Computed values

When AgCoS<sub>2</sub> (space group No. 194) is calculated with r2SCAN shifted to the HSE06 gap, the refractive index at long wavelengths is 3.17, the electronic permittivity is 10.1, the refractive index at 589 nm is 3.76, the birefringence at long wavelengths is 0.022, the birefringence at 589 nm is 0.100 and the onset of direct absorption at 1 per μm is 2.31 eV.
We ran r2SCAN shifted to the HSE06 gap on CuNb<sub>3</sub>O<sub>8</sub> (space group No. 14) and found that its refractive index at long wavelengths is 2.68, its electronic permittivity is 7.20, its refractive index at 589 nm is 3.11, its birefringence at long wavelengths is 0.236, its birefringence at 589 nm is 0.298 and its onset of direct absorption at 1 per μm is 1.86 eV.
We ran r2SCAN+rVV10 shifted to the HSE06 gap on C<sub>17</sub>H<sub>15</sub>NO<sub>2</sub>S (space group No. 2) and found that its refractive index at long wavelengths is 1.80, its electronic permittivity is 3.24, its refractive index at 589 nm is 1.85, its birefringence at long wavelengths is 0.201, its birefringence at 589 nm is 0.228 and its Abbe number is 21.
When double perovskite barium manganese tungstate is calculated with r2SCAN+U shifted to the HSE06 gap, the refractive index at long wavelengths is 2.13, the electronic permittivity is 4.53, the refractive index at 589 nm is 2.19, the Abbe number is 24, the onset of direct absorption at 1 per μm is 3.46 eV and the calculated onset above band gap is 0.19 eV.
We ran r2SCAN shifted to the HSE06 gap on CaBiO<sub>3</sub> (space group No. 15) and found that its refractive index at long wavelengths is 2.38, its electronic permittivity is 5.64, its refractive index at 589 nm is 2.94, its birefringence at long wavelengths is 0.100, its birefringence at 589 nm is 0.302 and its onset of direct absorption at 1 per μm is 2.25 eV.
When K<sub>4</sub>(O<sub>2</sub>)<sub>6</sub>Cl (space group No. 204) is calculated with r2SCAN shifted to the HSE06 gap, the refractive index at long wavelengths is 1.93, the electronic permittivity is 3.71, the refractive index at 589 nm is 0.51, the onset of direct absorption at 1 per μm is 1.53 eV, the calculated onset above band gap is 0.09 eV and the onset of direct absorption at 10 per μm is 1.71 eV.
When TlGa<sub>3</sub>Cl<sub>8</sub> (space group No. 12) is calculated with r2SCAN+rVV10 shifted to the HSE06 gap, the refractive index at long wavelengths is 1.80, the electronic permittivity is 3.24, the refractive index at 589 nm is 1.84, the birefringence at long wavelengths is 0.042, the birefringence at 589 nm is 0.045 and the Abbe number is 29.
We ran r2SCAN shifted to the HSE06 gap on GdSiO (space group No. 166) and found that its refractive index at long wavelengths is 3.09, its electronic permittivity is 9.52, its refractive index at 589 nm is 3.55, its birefringence at long wavelengths is 0.197, its birefringence at 589 nm is 0.797 and its onset of direct absorption at 1 per μm is 1.41 eV.
When BiCd(BF<sub>4</sub>)F<sub>6</sub> (space group No. 14) is calculated with r2SCAN shifted to the HSE06 gap, the refractive index at long wavelengths is 1.52, the electronic permittivity is 2.31, the refractive index at 589 nm is 1.54, the birefringence at long wavelengths is 0.017, the birefringence at 589 nm is 0.018 and the Abbe number is 42.
We ran r2SCAN+rVV10 shifted to the HSE06 gap on Cs<sub>6</sub>SI<sub>2</sub>Cl<sub>2</sub> (space group No. 12) and found that its refractive index at long wavelengths is 1.65, its electronic permittivity is 2.73, its refractive index at 589 nm is 1.70, its birefringence at long wavelengths is 0.024, its birefringence at 589 nm is 0.043 and its onset of direct absorption at 1 per μm is 2.78 eV.
We ran r2SCAN shifted to the HSE06 gap on beryllium sulphide (BeS) (space group No. 136) and found that its refractive index at long wavelengths is 2.18, its electronic permittivity is 4.77, its refractive index at 589 nm is 2.24, its birefringence at long wavelengths is 0.022, its birefringence at 589 nm is 0.025 and its Abbe number is 32.
When Rb2LiSbCl6 (space group Fm-3m, #225) is calculated with r2SCAN+rVV10 shifted to the HSE06 gap, the refractive index at long wavelengths is 1.89, the electronic permittivity is 3.56, the refractive index at 589 nm is 1.95, the Abbe number is 18, the onset of direct absorption at 1 per μm is 4.19 eV and the calculated onset above band gap is 0.46 eV.